YCo2P2 [I4/mmm] (biaxially strained by -2.4% in the (100) plane, cell otherwise fixed) was studied in r2SCAN meta-GGA (remark: without LO-TO splitting), where its highest optical phonon frequency at Γ equals 438 cm⁻¹.

Pb4CdSTe4 [R3m] (sheared by +3.6% between the [11-20] and [1-100] axes) was studied in PET-OMat-S (machine-learned potential) (remark: without LO-TO splitting), where its highest optical phonon frequency at Γ equals 189 cm⁻¹.

WCo2Ni [P4/mmm] was studied in DFT (PBEsol) (remark: without LO-TO splitting), where its highest optical phonon frequency at Γ equals 258 cm⁻¹.

Within DFT (PBEsol), IrRhCdPb [F-43m] (on the lattice of IrRhCdGa) (remark: without LO-TO splitting) is found to have a highest optical phonon frequency at Γ of 224 cm⁻¹.

Within MACE-MPA-0 (machine-learned potential), Cd2SnSiAs4 [I-42m] (+3.6% uniaxial strain along [100], other dimensions held) (remark: without LO-TO splitting) is found to have a highest optical phonon frequency at Γ of 304 cm⁻¹.

Within r2SCAN meta-GGA, Ta2Si [P-3m1] (-1% biaxial strain in the (10-10) plane) (remark: without LO-TO splitting) is found to have a highest optical phonon frequency at Γ of 434 cm⁻¹.

Within r2SCAN meta-GGA, Ba4Ge3O10 [I4/mmm] (ε_[110] = -0.75%, uniaxial) (remark: without LO-TO splitting) is found to have a highest optical phonon frequency at Γ of 592 cm⁻¹.

Within DFT (PBEsol), PbSi3CGe3 [Pmm2] (remark: without LO-TO splitting) is found to have a highest optical phonon frequency at Γ of 749 cm⁻¹.

Within WC, BaMgPH [P63mc] ((0001) biaxial strain, ε = -3%) (remark: without LO-TO splitting) is found to have a highest optical phonon frequency at Γ of 1165 cm⁻¹.

Within HSE06 hybrid DFT, HfAuSn [F-43m] (remark: without LO-TO splitting) is found to have a highest optical phonon frequency at Γ of 148 cm⁻¹.

ZrAuCu4 [F-43m] (-1.6% biaxial strain in the (111) plane) was studied in r2SCAN meta-GGA (remark: without LO-TO splitting), where its highest optical phonon frequency at Γ equals 343 cm⁻¹.

pyrochlore Lu2Ti2O7 ((001) biaxial strain, ε = +0.5%) was studied in DFT (PBEsol) (remark: without LO-TO splitting), where its highest optical phonon frequency at Γ equals 783 cm⁻¹.

Within HSEsol, Ti3Fe2Zn [P4/mmm] (at 5 GPa) (remark: without LO-TO splitting) is found to have a highest optical phonon frequency at Γ of 390 cm⁻¹.

Within DFT (PBEsol), Cs2Cd2SSe2 [C2/m] (remark: without LO-TO splitting) is found to have a highest optical phonon frequency at Γ of 335 cm⁻¹.

WRuIrRh [Pmmm] was studied in HSE06 hybrid DFT (remark: without LO-TO splitting), where its highest optical phonon frequency at Γ equals 224 cm⁻¹.

CsKWO2F4 [Cm] ((001) biaxial strain, ε = +3%) was studied in r2SCAN meta-GGA (remark: without LO-TO splitting), where its highest optical phonon frequency at Γ equals 886 cm⁻¹.

Within r2SCAN meta-GGA, BaSrS2O8 [R-3] (remark: without LO-TO splitting) is found to have a highest optical phonon frequency at Γ of 1168 cm⁻¹.

LaSbO4 [C2/c] was studied in r²SCAN+D4 (remark: without LO-TO splitting), where its highest optical phonon frequency at Γ equals 721 cm⁻¹.

Mo2Ru4AgAl [R-3m] was studied in r2SCAN meta-GGA (remark: without LO-TO splitting), where its highest optical phonon frequency at Γ equals 365 cm⁻¹.

LaAgF4 [P4/mmm] was studied in DFT (PBEsol) (remark: without LO-TO splitting), where its highest optical phonon frequency at Γ equals 373 cm⁻¹.

Within PET-MAD-S 1.6 (machine-learned potential), Ti8CuRuRh2 [I4/mmm] (remark: without LO-TO splitting) is found to have a highest optical phonon frequency at Γ of 316 cm⁻¹.

BeMgCd2Te4 [P-42m] (biaxially strained by +1.6% in the (001) plane, cell otherwise fixed) was studied in r2SCAN meta-GGA (remark: without LO-TO splitting), where its highest optical phonon frequency at Γ equals 367 cm⁻¹.

RaSrSTe [R3m] was studied in DFT (PBEsol) (remark: without LO-TO splitting), where its highest optical phonon frequency at Γ equals 175 cm⁻¹.

Cu4SnSiS6 [Cm] ((001) biaxial strain, ε = -2.4%) was studied in r2SCAN meta-GGA (remark: without LO-TO splitting), where its highest optical phonon frequency at Γ equals 542 cm⁻¹.

When unstrained MoO3 (α, orthorhombic, Pnma) is measured, the highest zone-centre phonon is 995 cm⁻¹ (powder, Raman-active modes only, Raman scattering). Within r2SCAN meta-GGA, β′-MoO3 [P21/c] ((001) biaxial strain, ε = -2%) (remark: without LO-TO splitting) is found to have a highest optical phonon frequency at Γ of 1029 cm⁻¹.

Within DFT (PBEsol), BaPdO3 [P63/mmc] (remark: without LO-TO splitting) is found to have a highest optical phonon frequency at Γ of 594 cm⁻¹.

Within HSE06 hybrid DFT, Hf2S [P63/mmc] ((0001) biaxial strain, ε = +1.5%) (remark: without LO-TO splitting) is found to have a highest optical phonon frequency at Γ of 320 cm⁻¹.

Within PET-OMat-S (machine-learned potential), TaMoCN [Pmm2] (remark: without LO-TO splitting) is found to have a highest optical phonon frequency at Γ of 675 cm⁻¹.

Within HSE06 hybrid DFT, PtAg3 [Pm-3m] (at 4 GPa) (remark: without LO-TO splitting) is found to have a highest optical phonon frequency at Γ of 186 cm⁻¹.

HgZn4Se2Te3 [R3m] (ε_[11-20] = -2.4%, uniaxial) was studied in r2SCAN meta-GGA (remark: without LO-TO splitting), where its highest optical phonon frequency at Γ equals 219 cm⁻¹.

Within SG4, Mg5PdZn [P4/mmm] (remark: without LO-TO splitting) is found to have a highest optical phonon frequency at Γ of 294 cm⁻¹.

BaPdInGa [R3m] was studied in DFT (PBEsol) (remark: without LO-TO splitting), where its highest optical phonon frequency at Γ equals 176 cm⁻¹.